DFT results

At the ωB97M-V//ωB97X-D3(BJ) level, e + IrI(CO) → CO + IrI+ + 2e (dissociative ionization, gas phase) (remark: not checked against measurements; a ground state's spin is unsure) shows a thermochemical threshold E_th(0 K) of 10.89 eV. According to CCSD(T)//ωB97X-D3(BJ), the electron-impact fragmentation of TeO2(OH) gas into the cation TeO(OH)⁺ and the atomic anion O⁻ (remark: not checked against measurements) has a thermochemical threshold E_th(0 K) of 9.75 eV. At the B2GP-PLYP-D3(BJ)//ωB97X-D3(BJ) level, the gas-phase dissociative electron attachment e⁻ + TeMe(CF3) → Te(CF3) + CH3⁻ (remark: not checked against measurements) shows a thermochemical threshold E_th(0 K) of 2.33 eV. At the ωB97M-V//ωB97X-D3(BJ) level, the EI fragmentation AsH(CF3) + e⁻ → [CF3]⁺ + AsH + 2e⁻ (gas phase) (remark: not checked against measurements) shows a thermochemical threshold E_th(0 K) of 11.49 eV. According to PBE0-D3(BJ)//ωB97X-D3(BJ), NbOF⁻ formation by electron attachment to gas-phase NbOF2 with loss of a neutral fluorine atom (remark: not checked against measurements; a ground state's spin is unsure) has a thermochemical threshold E_th(0 K) of 4.78 eV. At the B2GP-PLYP-D3(BJ)//ωB97X-D3(BJ) level, dissociative electron attachment to gas-phase AlHCl yielding H⁻ and AlCl (remark: not checked against measurements) shows a thermochemical threshold E_th(0 K) of 0.96 eV. At the ωB97M-V//ωB97X-D3(BJ) level, NbBr⁻ formation by electron attachment to gas-phase NbOBr with loss of a neutral oxygen atom (remark: not checked against measurements; a ground state's spin is unsure) shows a thermochemical threshold E_th(0 K) of 6.30 eV. At the PBE0-D3(BJ)//ωB97X-D3(BJ) level, the gas-phase reaction e + Ti(GeH3)Cl3 → Ti(GeH3)Cl2 + Cl⁺ + 2e (remark: not checked against measurements) shows a thermochemical threshold E_th(0 K) of 17.15 eV.